DFT results

| Compound | Symmetry | Method | Result |
|---|---|---|---|
| KZnSO₄F | C2/c, monoclinic | DFT-r2SCAN | calculated smallest direct gap 4.934 eV |
| Al₂InGaPSb₃ | Amm2, orthorhombic | PET-MAD-S 1.6 (machine-learned potential) | energy of formation -0.23 eV per atom |